Calculated properties

| formula | system | method | remark | result |
|---|---|---|---|---|
| reaction Ru(chd)(CO)3* → Ru(CO)3* + chd* on Ru(10-15) precovered with 11.8 H per nm² | 1.69 nm² cell, chd: 1,3-cyclohexadiene | harmonic transition-state theory on optB88-vdW//rev-vdW-DF2 | the same calculation in rev-vdW-DF2 missed its lab check on clean surfaces' barriers; an adsorbed state may be short-lived; DFT didn't follow the whole path; may be too fast, as any rise to the separated fragments isn't counted | log10 of the forward rate constant in s⁻¹ at 200 °C 2.6; log10 of the forward rate constant in s⁻¹ at 300 °C 4.8; log10 of the forward rate constant in s⁻¹ at 400 °C 6.4 |
| the reaction MoCp2* → Mo(Cp)* + (Cp)* on Si-terminated hexagonal MoSi2(10-11) | - | harmonic transition-state theory on optB88-vdW//rev-vdW-DF2 | the same calculation in rev-vdW-DF2 missed its lab check on barriers; the surface itself rearranges | log10 of the forward rate constant in s⁻¹ at 200 °C 2.5; log10 of the forward rate constant in s⁻¹ at 300 °C 4.5; log10 of the forward rate constant in s⁻¹ at 400 °C 6.0 |
| the reaction IrO(MeCp)* → IrO* + (MeCp)* on Ir(111) | - | harmonic transition-state theory on r2SCAN+rVV10//rev-vdW-DF2 | the same calculation in rev-vdW-DF2 missed its lab check on barriers; an adsorbate's ring lies on the surface, and has nearly left its metal; the path may rise further; only an estimate, as no saddle converged | log10 of the forward rate constant in s⁻¹ at 200 °C 2.6; log10 of the forward rate constant in s⁻¹ at 300 °C 4.7; log10 of the forward rate constant in s⁻¹ at 400 °C 6.1 |
| the reaction Ni(Me-amd)2* → Ni(Me-amd)* + Me-amd* on Ni/Si-terminated NiSi(111) precovered with 5.2 Cl per nm² | 1.54 nm² cell, Me-amd: N,N'-dimethylacetamidinate | harmonic transition-state theory on RPBE//rev-vdW-DF2 | the layer rearranges into a higher form than its reference, and a lower one may exist; the saddle has no imaginary mode on a rigid slab; the surface itself rearranges; the search may have missed a lower arrangement of the layer; may be too fast, as any rise to the separated fragments isn't counted | log10 of the forward rate constant in s⁻¹ at 200 °C 12.4; log10 of the forward rate constant in s⁻¹ at 300 °C 12.4; log10 of the forward rate constant in s⁻¹ at 400 °C 12.5 |
| decomposition of adsorbed CO$_2$ to adsorbed CO and adsorbed O on silicon-terminated HfSi(210) (indexed with b < c < a) | - | harmonic transition-state theory on rev-vdW-DF2 | this method missed its lab check on barriers | log10 of the forward rate constant in s⁻¹ at 200 °C 4.0; log10 of the forward rate constant in s⁻¹ at 300 °C 5.7; log10 of the forward rate constant in s⁻¹ at 400 °C 6.9; log₁₀(k_−1/s⁻¹), reverse step, per site with θ = 1 for each reacting adsorbate, T = 300 °C -3.9; log10 of the reaction probability per gas-surface collision at 300 °C 0.0 |
| H$_2$O* → OH* + H* on Rh(111) precovered with 1.3 hfac nm⁻² | 1.57 nm² cell, hfac: hexafluoroacetylacetonate | harmonic transition-state theory on rev-vdW-DF2 | this method missed its lab check on clean surfaces' barriers | log10 of the forward rate constant in s⁻¹ at 200 °C 1.7; log10 of the forward rate constant in s⁻¹ at 300 °C 3.8; log10 of the forward rate constant in s⁻¹ at 400 °C 5.2; log₁₀(k_−1/s⁻¹), reverse step, per site with θ = 1 for each reacting adsorbate, T = 300 °C 6.2 |
| elementary step BH$_2$OC(CH$_3$)(CHC(CH$_3$)(O))(ads) → acac(ads) + BH$_2$(ads) on the Mo(110) surface | acac: acetylacetonate | harmonic transition-state theory on r2SCAN+rVV10//rev-vdW-DF2 | the same calculation in rev-vdW-DF2 missed its lab check on barriers; a lower, chelated state may have been missed | log10 of the forward rate constant in s⁻¹ at 200 °C 8.8; log10 of the forward rate constant in s⁻¹ at 300 °C 9.7; log10 of the forward rate constant in s⁻¹ at 400 °C 10.3 |
| CH$_2$N* → HCN* + H* step on the (101) face of Al/Cu-terminated θ-CuAl$_2$ | - | harmonic transition-state theory on r2SCAN+rVV10//rev-vdW-DF2 | the same calculation in rev-vdW-DF2 missed its lab check on barriers | log10 of the forward rate constant in s⁻¹ at 200 °C 2.0; log10 of the forward rate constant in s⁻¹ at 300 °C 4.0; log10 of the forward rate constant in s⁻¹ at 400 °C 5.4; log₁₀(k_−1/s⁻¹), reverse step, per site with θ = 1 for each reacting adsorbate, T = 300 °C 6.3 |